Relaxed structures from a DFT study of Be on In's site next to N on P's site in InP (F-43m)

They can include metastable forms and reference structures, such as a clean host or a free molecule. Learned potentials proposed many of the starting structures, and made any amorphous part.

A periodic cell (BeIn127NP127, charge +2, net moment 1 μB), relaxed in HSE06:
256
Lattice="-11.8042 11.8042 11.8042 11.8042 -11.8042 11.8042 11.8042 11.8042 -11.8042" pbc="T T T"
In 8.869 11.801 -8.869
P 10.339 10.312 -7.401
P 7.389 13.279 -7.389
In 5.904 5.903 -5.904
In 17.696 5.906 -5.907
In 8.861 8.848 -5.915
In 14.743 8.852 -5.917
In 5.911 11.804 -5.912
In 11.784 11.794 -5.909
In 8.838 14.749 -5.889
In 5.904 17.699 -5.905
P 7.376 4.426 -4.425
P 4.431 7.384 -4.431
P 10.331 7.374 -4.434
P 16.222 7.382 -4.436
P 7.387 10.327 -4.439
P 13.273 10.329 -4.438
P 4.434 13.274 -4.435
P 7.373 16.232 -4.42
P 4.424 19.17 -4.424
In 8.865 5.902 -2.955
In 14.754 5.901 -2.957
In 5.909 8.868 -2.959
In 11.805 8.851 -2.959
In 2.956 11.81 -2.956
In 8.856 11.799 -2.955
In 5.906 14.742 -2.952
In 2.962 17.661 -2.962
In 5.95 2.94 -2.934
In 17.71 2.945 -2.943
In 11.812 2.951 -2.948
In 2.939 5.967 -2.939
P 7.408 1.475 -1.47
P 13.283 1.476 -1.473
P 19.196 1.479 -1.452
P 10.333 4.429 -1.476
P 16.232 4.427 -1.478
P 4.44 4.453 -1.506
P 1.479 7.434 -1.479
P 7.39 7.39 -1.489
P 13.278 7.376 -1.482
P 4.438 10.339 -1.481
P 10.333 10.326 -1.481
P 1.478 13.274 -1.478
P 7.386 13.275 -1.479
P 4.433 16.209 -1.473
P 1.483 19.113 -1.484
In 11.811 0.003 0.002
In 17.713 -0.01 0.02
In 14.759 2.949 0
In 8.875 2.965 0.014
In 5.941 5.946 0.012
In 11.809 5.905 -0.001
In 17.674 5.925 -0.002
In 0.011 5.99 -0.011
In 2.969 8.891 0.013
In 8.864 8.86 0.002
In 14.742 8.858 -0.009
In 0.001 11.808 -0.001
In 5.913 11.809 0.001
In 2.952 14.741 0.004
In -0.009 17.666 0.009
In 5.897 17.686 0.005
In 2.898 20.588 0.02
Be -0.098 23.077 0.097
In 3.243 3.262 0.332
N -0.436 0.936 0.436
P 1.373 22.118 1.342
P 4.43 1.423 1.503
P 10.332 1.474 1.478
P 16.233 1.475 1.476
P -1.481 1.588 1.481
P 7.371 4.425 1.48
P 13.278 4.422 1.47
P 1.443 4.503 1.511
P -1.484 7.4 1.484
P 4.436 7.396 1.48
P 10.325 7.372 1.475
P 16.212 7.393 1.48
P 1.48 10.342 1.486
P 7.385 10.329 1.476
P 13.268 10.326 1.472
P -1.476 13.277 1.475
P 4.432 13.272 1.478
P 10.326 13.278 1.472
P 1.479 16.21 1.482
P 7.38 16.222 1.48
P -1.48 19.142 1.48
P 4.425 19.164 1.476
In 2.815 -0.047 2.886
In 8.855 -0.003 2.944
In 14.759 -0.005 2.948
In 14.754 5.89 2.942
In 11.796 8.851 2.946
In -2.946 11.803 2.946
In 8.86 11.802 2.949
In 0.006 20.633 2.918
In 5.875 -2.95 2.95
In 11.809 2.95 2.951
In 17.692 2.945 2.965
In -0.004 3.038 3.029
In 5.926 2.951 2.988
In -2.964 5.932 2.963
In 8.854 5.906 2.962
In 2.972 5.97 3.005
In 0.001 8.875 2.958
In 5.918 8.867 2.968
In 2.966 11.807 2.97
In 0.002 14.743 2.959
In 5.898 14.751 2.951
In -2.958 17.683 2.957
In 2.948 17.69 2.956
P 7.364 -4.421 4.421
P 13.293 -4.414 4.414
P 4.368 -1.459 4.377
P 10.327 -1.475 4.419
P 16.243 -1.477 4.416
P 1.451 1.479 4.412
P 7.379 1.458 4.433
P 13.283 1.471 4.418
P 4.423 4.429 4.428
P 10.324 4.417 4.424
P 16.224 4.427 4.431
P -4.438 7.396 4.438
P 7.383 7.383 4.439
P 13.261 7.355 4.412
P -1.478 10.337 4.435
P 10.326 10.323 4.436
P -4.419 13.29 4.418
P 1.482 13.276 4.436
P 7.37 13.262 4.424
P -1.475 16.219 4.432
P 4.429 16.222 4.431
P -4.426 19.172 4.425
P 1.473 19.175 4.416
P -1.506 4.474 4.468
P 1.466 7.407 4.453
P 4.447 10.335 4.45
In 11.791 -5.858 5.863
In 8.836 -2.937 5.886
In 14.763 -2.936 5.895
In 5.859 -0.009 5.875
In 11.802 0.005 5.891
In 2.943 2.945 5.898
In 8.853 2.947 5.906
In 14.756 2.938 5.898
In 0.002 5.925 5.935
In 5.907 5.906 5.912
In 11.799 5.882 5.906
In 14.758 8.799 5.862
In -2.947 8.857 5.906
In 2.965 8.87 5.925
In 8.854 8.854 5.929
In -5.865 11.792 5.865
In 0.009 11.804 5.909
In 5.929 11.795 5.945
In -2.942 14.751 5.909
In 2.956 14.75 5.911
In 8.816 14.755 5.878
In 0.002 17.702 5.897
P 7.376 -7.375 7.381
P 13.31 -7.351 7.364
P 10.324 -4.408 7.368
P 7.354 -1.469 7.357
P 13.285 -1.465 7.366
P -1.477 1.475 7.375
P 4.415 1.473 7.369
P 10.326 1.467 7.372
P 1.478 4.427 7.376
P 7.373 4.418 7.375
P 13.277 4.405 7.37
P -1.48 7.393 7.396
P 4.435 7.382 7.386
P 10.328 7.36 7.379
P -4.431 10.329 7.388
P 1.479 10.335 7.391
P 7.427 10.345 7.436
P 13.23 10.271 7.356
P 10.301 13.227 7.374
P -7.362 13.309 7.361
P -1.47 13.278 7.383
P 4.435 13.277 7.389
P 1.477 16.228 7.376
In -8.534 11.447 8.534
In 11.472 -8.542 8.561
In 8.799 -5.835 8.832
In 5.879 -2.934 8.839
In 11.791 -2.913 8.835
In 2.937 0 8.845
In 8.834 0.003 8.838
In 0 2.949 8.849
In 5.893 2.946 8.847
In 11.8 2.937 8.852
In -2.942 5.89 8.854
In 2.957 5.901 8.854
In 8.848 5.886 8.856
In -5.863 8.799 8.85
In 11.784 8.784 8.906
In 0.008 8.858 8.866
In 5.917 8.852 8.865
In -2.929 11.792 8.85
In 2.959 11.804 8.867
In 8.918 11.757 8.989
P 7.351 -4.397 10.337
P 4.412 -1.469 10.325
P 10.318 -1.462 10.323
P 1.472 1.476 10.325
P 7.368 1.472 10.322
P -1.47 4.422 10.33
P 4.428 4.424 10.327
P 10.321 4.406 10.325
P -4.412 7.355 10.347
P 1.482 7.376 10.33
P 7.388 7.371 10.331
P -1.472 10.327 10.34
P 4.438 10.329 10.335
P 10.293 -7.301 10.36
P -7.357 10.271 10.378
P 10.462 10.314 10.43
In 8.775 -8.767 11.808
In 8.846 -2.93 11.802
In -0.003 0.003 11.797
In 5.895 0 11.795
In -2.952 2.95 11.799
In 8.845 2.939 11.802
In 2.948 2.951 11.796
In 0.001 5.905 11.799
In 5.907 5.898 11.802
In 8.886 8.829 11.798
In -2.947 8.851 11.812
In 2.959 8.851 11.803
In -5.862 11.811 11.788
P 7.336 -7.331 13.31
P 7.369 -1.467 13.282
P 4.421 1.474 13.274
P 1.476 4.429 13.275
P 7.372 4.415 13.278
P -1.475 7.372 13.283
P 4.433 7.374 13.277
P -4.436 10.323 13.282
P 1.481 10.326 13.275
P 7.4 10.312 13.269
In 2.954 -0.012 14.732
In 5.894 2.947 14.746
In -0.014 2.965 14.733
In 2.955 5.902 14.743
In 5.915 8.848 14.747
In -0.002 8.86 14.745
In 5.897 -2.947 14.751
In -2.962 5.906 14.754
P 4.416 -1.475 16.235
P 1.47 1.475 16.2
P -1.48 4.425 16.237
P 4.425 4.426 16.233
In 0.016 0.006 17.666
In 2.933 2.94 17.658

A periodic cell (BeIn127NP127, charge -1), relaxed in HSE06:
256
Lattice="-11.8042 11.8042 11.8042 11.8042 -11.8042 11.8042 11.8042 11.8042 -11.8042" pbc="T T T"
In 9.12 11.939 -9.12
In 11.845 8.934 -8.924
P 10.34 10.386 -7.451
P 7.499 13.246 -7.499
P 7.387 7.387 -7.387
P 13.267 7.41 -7.41
In 8.866 8.903 -5.958
In 5.977 11.818 -5.977
In 5.908 5.91 -5.908
In 11.807 5.925 -5.923
P 10.322 7.405 -4.455
P 4.469 13.273 -4.469
P 7.368 4.424 -4.425
P 13.281 4.439 -4.434
P 4.426 7.374 -4.426
P 7.388 10.338 -4.441
In 11.805 2.958 -2.957
In 2.95 5.887 -2.95
In 8.851 5.917 -2.969
In 5.908 8.857 -2.964
In 11.805 8.854 -2.956
In 2.976 11.808 -2.976
In 8.858 11.811 -2.956
In 5.903 14.763 -2.961
In 17.762 2.937 -2.901
In 14.768 5.896 -2.947
In 2.93 17.741 -2.93
P 7.373 1.473 -1.475
P 13.279 1.477 -1.478
P 4.394 4.394 -1.463
P 10.325 4.436 -1.485
P 16.246 4.415 -1.466
P 1.474 7.37 -1.474
P 7.365 7.37 -1.476
P 13.284 7.374 -1.477
P 4.43 10.327 -1.48
P 10.326 10.326 -1.474
P 1.489 13.276 -1.489
P 7.375 13.284 -1.477
P 4.42 16.242 -1.482
P 1.454 19.221 -1.455
P 19.255 1.464 -1.418
P 1.22 1.334 -1.22
In 5.883 0.007 0.008
In 2.87 2.88 -0.041
In 14.76 2.945 0.007
In 8.85 2.953 -0.005
In 0.002 5.881 -0.002
In 5.879 5.881 -0.003
In 11.804 5.902 0
In 2.95 8.847 -0.001
In 8.846 8.847 -0.001
In 0.004 11.806 -0.004
In 5.902 11.804 0
In 2.951 14.76 -0.002
In -0.008 17.725 0.008
Be -0.321 0.32 0.32
P 1.22 -1.221 1.335
N -1.331 1.33 1.33
P 7.373 -1.476 1.474
P 13.279 -1.478 1.478
P 19.255 -1.418 1.464
P 4.399 1.472 1.473
P 10.33 1.479 1.479
P 16.243 1.475 1.475
P 1.418 4.353 1.464
P 7.374 4.424 1.478
P 13.281 4.429 1.48
P 4.398 7.348 1.482
P -1.476 7.365 1.475
P 10.328 7.377 1.478
P 1.478 10.329 1.478
P 7.368 10.319 1.479
P -1.48 13.278 1.479
P 4.427 13.281 1.476
P 1.475 16.235 1.474
P -1.473 19.209 1.473
In -0.135 2.684 2.684
In 17.762 -2.901 2.937
In 2.87 -0.041 2.88
In 14.76 0.007 2.946
In 5.884 2.935 2.936
In 17.752 2.941 2.942
In 2.9 5.846 2.938
In -2.942 5.856 2.942
In -0.008 8.848 2.946
In -2.936 17.723 2.936
In 2.949 17.726 2.945
In 11.805 -2.958 2.959
In 8.85 -0.006 2.953
In 11.801 2.964 2.964
In 8.85 5.901 2.956
In 14.765 5.901 2.959
In 5.887 8.834 2.953
In 11.807 8.853 2.957
In -2.964 11.807 2.964
In 2.957 11.803 2.958
In 8.851 11.799 2.954
In 0.005 14.758 2.953
In 5.903 14.76 2.954
P -1.443 4.304 4.305
P 7.368 -4.425 4.425
P 13.281 -4.435 4.439
P 4.394 -1.463 4.395
P 10.325 -1.485 4.436
P 16.246 -1.467 4.416
P 1.418 1.464 4.353
P 7.374 1.477 4.424
P 13.281 1.479 4.429
P 4.416 4.417 4.418
P 16.253 4.415 4.415
P -4.415 7.355 4.415
P 1.466 7.362 4.416
P 7.379 7.379 4.436
P 13.286 7.384 4.438
P -1.48 10.327 4.43
P 4.434 10.327 4.439
P 10.33 10.329 4.431
P 1.485 13.283 4.436
P 7.38 13.281 4.43
P -1.478 16.234 4.424
P 4.425 16.24 4.425
P 10.336 4.451 4.452
P -4.452 13.272 4.452
In 2.9 2.937 5.847
In -0.015 5.826 5.827
In 5.908 -5.908 5.911
In 11.807 -5.923 5.925
In 2.95 -2.951 5.888
In 8.851 -2.97 5.917
In 14.768 -2.947 5.896
In 0.002 -0.002 5.882
In 5.879 -0.004 5.881
In 11.804 -0.001 5.902
In -2.942 2.942 5.857
In 8.85 2.956 5.902
In 14.765 2.959 5.901
In -5.904 5.903 5.904
In 5.893 5.896 5.896
In 11.8 5.947 5.948
In -2.959 8.843 5.901
In 2.946 8.84 5.896
In 8.859 8.855 5.923
In -5.948 11.808 5.948
In 0 11.804 5.902
In 5.923 11.8 5.925
In -2.956 14.758 5.902
In 2.969 14.757 5.917
P 4.398 1.481 7.349
P -1.469 7.335 7.335
P 7.387 -7.387 7.388
P 13.267 -7.41 7.411
P 10.322 -4.456 7.406
P 4.426 -4.426 7.375
P 1.474 -1.475 7.37
P 7.365 -1.477 7.37
P 13.284 -1.478 7.374
P -1.476 1.475 7.366
P 10.328 1.477 7.377
P -4.415 4.415 7.356
P 1.466 4.415 7.363
P 7.379 4.435 7.379
P 13.286 4.438 7.384
P -7.382 7.382 7.382
P 4.429 7.377 7.378
P -4.438 10.322 7.384
P 1.477 10.323 7.374
P 7.409 10.34 7.41
P -1.478 13.28 7.377
P 4.455 13.285 7.405
P 10.351 7.449 7.45
P -7.45 13.257 7.45
In 2.95 -0.002 8.848
In 8.846 -0.001 8.847
In -0.008 2.945 8.849
In 5.887 2.953 8.835
In -2.959 5.901 8.843
In 2.946 5.896 8.84
In -0.004 8.828 8.828
In 11.845 -8.924 8.934
In 8.866 -5.958 8.904
In 5.908 -2.964 8.858
In 11.805 -2.957 8.854
In 11.807 2.956 8.854
In 8.859 5.922 8.855
In -5.937 8.873 8.874
In 5.916 8.853 8.854
In -2.957 11.801 8.854
In 2.956 11.802 8.854
In 8.923 11.762 8.934
In -5.923 14.749 8.855
In 11.757 9 9
In -9.001 11.85 9
P 7.388 -4.442 10.338
P 4.43 -1.481 10.327
P 10.326 -1.475 10.327
P 1.477 1.477 10.33
P 7.368 1.479 10.319
P -1.48 4.429 10.327
P 4.434 4.439 10.327
P 10.33 4.431 10.329
P -4.438 7.384 10.322
P 1.477 7.374 10.324
P 7.409 7.41 10.341
P -7.417 10.349 10.349
P -1.472 10.315 10.315
P 4.434 10.329 10.33
P 10.339 -7.451 10.386
P 10.469 10.583 10.584
In 5.977 -5.978 11.819
In 2.976 -2.977 11.808
In 8.858 -2.956 11.812
In 0.004 -0.004 11.807
In 5.902 -0.001 11.804
In -2.964 2.964 11.808
In 2.957 2.958 11.803
In 8.851 2.953 11.799
In -5.948 5.948 11.809
In 0 5.902 11.804
In 5.923 5.924 11.801
In -2.957 8.853 11.802
In 2.956 8.854 11.803
In 8.923 8.934 11.763
In -9.001 9 11.85
In -0.003 11.8 11.8
In 5.922 11.801 11.802
In 9.12 -9.121 11.939
P 7.5 -7.5 13.246
P 4.469 -4.469 13.273
P 1.489 -1.489 13.277
P 7.375 -1.477 13.284
P -1.48 1.479 13.279
P 4.427 1.476 13.282
P 1.485 4.436 13.283
P 7.38 4.429 13.282
P -4.452 4.452 13.273
P -7.451 7.45 13.257
P -1.478 7.377 13.28
P 4.455 7.405 13.286
In -5.923 8.855 14.749
In 5.903 -2.961 14.763
In 2.95 -0.003 14.761
In 0.005 2.952 14.758
In 5.902 2.954 14.761
In -2.956 5.901 14.758
In 2.969 5.917 14.757
P 4.42 -1.482 16.242
P 1.475 1.473 16.236
P -1.478 4.424 16.234
P 4.425 4.424 16.24
In 2.93 -2.931 17.741
In -0.008 0.007 17.726
In -2.936 2.935 17.724
In 2.949 2.945 17.727
P 1.454 -1.455 19.222
P -1.473 1.472 19.209

A periodic cell (BeIn127NP127, charge +2, net moment 1 μB), relaxed in DD-r2SCAN (10.3% exact exchange):
256
Lattice="-11.784 11.784 11.784 11.784 -11.784 11.784 11.784 11.784 -11.784" pbc="T T T"
In 8.865 11.782 -8.865
P 10.322 10.295 -7.388
P 7.383 13.255 -7.383
In 5.893 5.893 -5.893
In 17.665 5.896 -5.895
In 8.846 8.834 -5.906
In 14.717 8.837 -5.905
In 5.905 11.785 -5.906
In 11.764 11.775 -5.898
In 8.822 14.723 -5.879
In 5.893 17.669 -5.893
P 7.362 4.419 -4.417
P 4.423 7.372 -4.423
P 10.312 7.362 -4.426
P 16.194 7.369 -4.427
P 7.375 10.31 -4.432
P 13.249 10.311 -4.43
P 4.429 13.251 -4.429
P 7.359 16.204 -4.413
P 4.414 19.138 -4.415
In 14.727 5.891 -2.951
In 11.783 8.836 -2.953
In 5.898 8.853 -2.954
In 2.952 11.79 -2.952
In 2.955 17.631 -2.955
In 5.939 2.936 -2.928
In 11.791 2.946 -2.942
In 17.679 2.94 -2.937
In 8.849 5.892 -2.949
In 2.934 5.957 -2.934
In 8.84 11.779 -2.949
In 5.895 14.717 -2.946
P 7.393 1.473 -1.466
P 13.259 1.474 -1.469
P 4.427 4.443 -1.503
P 10.314 4.422 -1.473
P 16.203 4.419 -1.474
P 1.476 7.422 -1.476
P 7.374 7.376 -1.486
P 13.255 7.364 -1.479
P 4.43 10.322 -1.478
P 10.313 10.308 -1.477
P 1.475 13.251 -1.476
P 7.372 13.252 -1.476
P 4.425 16.181 -1.469
P 1.479 19.081 -1.48
P 19.163 1.478 -1.447
In 11.79 0.003 0.004
In 17.682 -0.009 0.02
In 14.732 2.945 0.001
In 8.858 2.959 0.014
In 5.927 5.934 0.013
In 11.788 5.895 0
In 17.642 5.916 -0.001
In 0.009 5.98 -0.009
In 8.846 8.844 0.002
In 14.715 8.843 -0.007
In 2.963 8.877 0.014
In 0 11.788 -0.001
In 5.902 11.789 0.002
In 2.946 14.716 0.005
In 8.836 14.729 -0.004
In -0.01 17.635 0.01
In 5.886 17.656 0.006
In 2.891 20.554 0.023
Be -0.088 23.051 0.088
In 3.223 3.246 0.322
N -0.412 0.963 0.412
P 1.369 22.084 1.341
P 7.355 -1.479 1.477
P 4.418 1.42 1.499
P 10.313 1.472 1.477
P 16.205 1.473 1.475
P -1.466 1.591 1.466
P 7.356 4.417 1.477
P 13.254 4.415 1.469
P 1.439 4.494 1.507
P -1.483 7.388 1.483
P 4.427 7.383 1.478
P 10.305 7.359 1.473
P 16.183 7.382 1.479
P 1.477 10.325 1.485
P 7.371 10.311 1.475
P 13.243 10.309 1.471
P 4.424 13.249 1.477
P -1.474 13.255 1.474
P 10.307 13.256 1.471
P 1.476 16.182 1.481
P 7.367 16.194 1.479
P -1.478 19.109 1.478
P 4.416 19.131 1.475
In 5.864 -2.945 2.947
In 2.809 -0.046 2.883
In 8.839 -0.003 2.94
In 14.733 -0.005 2.943
In 11.787 2.945 2.948
In 14.728 5.881 2.939
In 11.774 8.835 2.942
In -2.943 11.783 2.942
In 8.844 11.781 2.945
In 5.888 14.725 2.948
In 0.005 20.598 2.913
In 5.912 2.945 2.981
In 17.662 2.939 2.961
In -0.006 3.035 3.025
In -2.96 5.924 2.96
In 8.837 5.896 2.957
In 2.966 5.958 2.999
In 0 8.86 2.955
In 5.906 8.852 2.963
In 2.96 11.787 2.966
In 0.001 14.718 2.955
In -2.953 17.653 2.953
In 2.942 17.659 2.952
P 7.351 -4.414 4.415
P 13.27 -4.408 4.409
P 4.359 -1.457 4.371
P 10.309 -1.473 4.413
P 16.216 -1.474 4.409
P 1.447 1.478 4.405
P 7.364 1.455 4.425
P 13.259 1.468 4.411
P 4.414 4.421 4.421
P 10.304 4.41 4.417
P 16.196 4.42 4.424
P 13.237 7.343 4.407
P -4.432 7.384 4.432
P 1.463 7.394 4.445
P 7.369 7.37 4.433
P -1.477 10.32 4.429
P 4.439 10.317 4.444
P 10.306 10.305 4.429
P 7.358 13.239 4.42
P -4.414 13.268 4.413
P 1.478 13.253 4.43
P -1.473 16.192 4.425
P 4.421 16.194 4.425
P -4.419 19.14 4.418
P 1.47 19.142 4.408
P -1.505 4.468 4.462
In 11.771 -5.85 5.857
In 8.821 -2.932 5.877
In 14.737 -2.93 5.885
In 5.848 -0.009 5.866
In 11.781 0.005 5.881
In 2.936 2.94 5.889
In 8.835 2.941 5.896
In 14.73 2.933 5.889
In 0.001 5.916 5.926
In 5.895 5.896 5.902
In 11.778 5.872 5.898
In -2.944 8.843 5.898
In 8.837 8.839 5.919
In 14.73 8.785 5.856
In 2.959 8.855 5.915
In -5.858 11.772 5.858
In 0.007 11.784 5.9
In 5.918 11.775 5.936
In -2.938 14.726 5.901
In 2.95 14.725 5.902
In 8.802 14.729 5.871
In 0.001 17.672 5.887
P 7.34 -1.467 7.345
P 13.205 10.256 7.348
P 7.363 -7.363 7.37
P 13.286 -7.341 7.356
P 10.306 -4.401 7.357
P 13.261 -1.462 7.354
P -1.475 1.473 7.363
P 4.406 1.47 7.357
P 10.306 1.465 7.36
P 1.474 4.419 7.364
P 7.359 4.41 7.363
P 13.253 4.397 7.359
P 10.309 7.347 7.368
P -1.479 7.382 7.385
P 4.427 7.369 7.374
P -4.426 10.312 7.378
P 1.475 10.317 7.38
P 7.413 10.327 7.425
P 10.285 13.204 7.366
P -7.353 13.287 7.353
P -1.469 13.256 7.372
P 4.426 13.254 7.378
P 1.473 16.201 7.364
In -8.53 11.437 8.529
In 11.461 -8.538 8.561
In 8.785 -5.826 8.818
In 5.868 -2.929 8.825
In 11.77 -2.907 8.821
In 2.931 0 8.831
In 8.817 0.003 8.823
In -0.001 2.945 8.835
In 5.882 2.941 8.833
In 11.779 2.932 8.838
In -2.939 5.881 8.839
In 2.951 5.891 8.84
In 8.831 5.875 8.841
In -5.856 8.785 8.837
In -2.925 11.773 8.837
In 0.007 8.843 8.852
In 5.905 8.837 8.85
In 11.761 8.77 8.892
In 2.953 11.784 8.852
In 8.901 11.738 8.974
P 10.277 -7.29 10.345
P 7.338 -4.39 10.321
P 4.404 -1.467 10.308
P 10.299 -1.459 10.307
P 1.468 1.474 10.308
P 7.354 1.469 10.305
P -1.469 4.415 10.313
P 4.42 4.417 10.311
P 10.303 4.398 10.308
P -4.407 7.343 10.331
P 1.478 7.364 10.313
P 7.375 7.358 10.314
P -1.471 10.309 10.325
P 4.429 10.311 10.318
P -7.348 10.256 10.363
P 10.443 10.3 10.415
In 8.758 -8.749 11.79
In 8.829 -2.924 11.784
In -0.005 0.003 11.778
In 5.883 0 11.776
In 2.942 2.946 11.777
In 8.829 2.934 11.783
In 0 5.895 11.78
In 5.896 5.888 11.783
In -2.943 8.835 11.793
In 2.953 8.836 11.784
In 8.87 8.814 11.779
In -5.853 11.79 11.77
P 7.388 10.295 13.246
P 7.322 -7.316 13.289
P 7.354 -1.464 13.261
P 4.412 1.472 13.253
P 1.473 4.422 13.253
P 7.359 4.408 13.257
P -1.474 7.359 13.262
P 4.425 7.362 13.256
P 1.477 10.308 13.254
In 5.885 -2.941 14.728
In 2.947 -0.011 14.709
In 5.883 2.942 14.722
In -0.015 2.959 14.709
In -2.958 5.896 14.73
In 2.949 5.892 14.719
In -0.003 8.844 14.722
In 5.905 8.834 14.722
P 4.406 -1.472 16.21
P 1.466 1.473 16.175
P -1.478 4.417 16.211
P 4.417 4.419 16.206
In 0.014 0.006 17.637
In 2.928 2.936 17.629
